DFT results

Dy$_{2}$NdCs$_{3}$Te$_{6}$ (space group C2/m, monoclinic) by r2SCAN+rVV10 shifted to the HSE06 gap => refractive index at long wavelengths 2.48, electronic permittivity 6.13, refractive index at 589 nm 2.78, birefringence at long wavelengths 0.120, birefringence at 589 nm 0.229, onset of direct absorption at 1 per μm 2.72 eV
CdTlRbBr$_{4}$ (space group P2$_{1}$/m, monoclinic) by r2SCAN+rVV10 shifted to the HSE06 gap => refractive index at long wavelengths 1.87, electronic permittivity 3.50, refractive index at 589 nm 1.92, birefringence at long wavelengths 0.056, birefringence at 589 nm 0.060, Abbe number 24
KTl2Np3O12 (space group R-3m) by r2SCAN shifted to the HSE06 gap => refractive index at long wavelengths 2.21, electronic permittivity 4.89, refractive index at 589 nm 2.36, birefringence at long wavelengths 0.076, birefringence at 589 nm 0.182, onset of direct absorption at 1 per μm 3.07 eV
NpBaS$_{3}$ (space group Pnma, orthorhombic) by r2SCAN+rVV10 shifted to the HSE06 gap => refractive index at long wavelengths 2.44, electronic permittivity 5.95, refractive index at 589 nm 2.68, birefringence at long wavelengths 0.025, birefringence at 589 nm 0.067, onset of direct absorption at 1 per μm 2.32 eV
KRbSe$_{3}$ (space group Cmc2$_{1}$, orthorhombic) by r2SCAN+rVV10 shifted to the HSE06 gap => refractive index at long wavelengths 2.31, electronic permittivity 5.36, refractive index at 589 nm 2.75, birefringence at long wavelengths 0.686, birefringence at 589 nm 1.225, onset of direct absorption at 1 per μm 1.74 eV
NaC$_{3}$O$_{3}$ (space group Fddd, orthorhombic) by r2SCAN shifted to the HSE06 gap => refractive index at long wavelengths 2.45, electronic permittivity 6.02, refractive index at 589 nm 2.35, birefringence at long wavelengths 1.268, birefringence at 589 nm 1.660, onset of direct absorption at 1 per μm 1.61 eV
ZnN$_{2}$H$_{6}$Se$_{4}$ (space group P2$_{1}$, monoclinic) by r2SCAN+rVV10 shifted to the HSE06 gap => refractive index at long wavelengths 2.36, electronic permittivity 5.55, refractive index at 589 nm 2.72, birefringence at long wavelengths 0.378, birefringence at 589 nm 0.647, onset of direct absorption at 1 per μm 1.97 eV
PaOSBr (space group R3m) by r2SCAN shifted to the HSE06 gap with spin–orbit coupling => refractive index at long wavelengths 2.55, electronic permittivity 6.51, refractive index at 589 nm 2.85, birefringence at long wavelengths 0.217, birefringence at 589 nm 0.337, onset of direct absorption at 1 per μm 2.44 eV
KCsF$_{3}$ (space group P2$_{1}$/m, monoclinic) by r2SCAN shifted to the HSE06 gap => refractive index at long wavelengths 1.53, electronic permittivity 2.36, refractive index at 589 nm 1.58, birefringence at long wavelengths 0.296, birefringence at 589 nm 0.388, onset of direct absorption at 1 per μm 3.24 eV
ThOI (space group R-3m, rhombohedral) by r2SCAN+rVV10 shifted to the HSE06 gap => refractive index at long wavelengths 2.82, electronic permittivity 7.98, refractive index at 589 nm 2.63, birefringence at long wavelengths 0.438, birefringence at 589 nm 1.116, onset of direct absorption at 1 per μm 1.27 eV
MnKCsCl$_{4}$ (space group P2$_{1}$/m, monoclinic) by r2SCAN+U+rVV10 shifted to the HSE06 gap => refractive index at long wavelengths 1.65, electronic permittivity 2.71, refractive index at 589 nm 1.67, birefringence at long wavelengths 0.014, birefringence at 589 nm 0.015, Abbe number 44
CsMnSn2Cl8 (space group P-1) by r2SCAN+U+rVV10 shifted to the HSE06 gap => refractive index at long wavelengths 1.97, electronic permittivity 3.89, refractive index at 589 nm 2.03, birefringence at long wavelengths 0.159, birefringence at 589 nm 0.235, onset of direct absorption at 1 per μm 1.83 eV
CrNa$_{2}$RbH$_{6}$ (space group Pnnm, orthorhombic) by r2SCAN shifted to the HSE06 gap => refractive index at long wavelengths 1.75, electronic permittivity 3.07, refractive index at 589 nm 1.80, birefringence at long wavelengths 0.006, birefringence at 589 nm 0.006, Abbe number 21
C22H18CuLu2N2O18 (space group P-1) by r2SCAN+rVV10 shifted to the HSE06 gap => refractive index at long wavelengths 1.69, electronic permittivity 2.85, refractive index at 589 nm 1.71, birefringence at long wavelengths 0.172, birefringence at 589 nm 0.188, Abbe number 39
C$_{7}$H$_{6}$N$_{2}$S (space group P2$_{1}$/m, monoclinic) by r2SCAN+rVV10 shifted to the HSE06 gap => refractive index at long wavelengths 1.92, electronic permittivity 3.68, refractive index at 589 nm 2.00, birefringence at long wavelengths 0.672, birefringence at 589 nm 0.797, Abbe number 15
ScBi$_{2}$Cs$_{3}$S$_{6}$ (space group C2/m, monoclinic) by r2SCAN shifted to the HSE06 gap with spin–orbit coupling => refractive index at long wavelengths 2.69, electronic permittivity 7.22, refractive index at 589 nm 3.17, birefringence at long wavelengths 0.284, birefringence at 589 nm 0.575, onset of direct absorption at 1 per μm 2.28 eV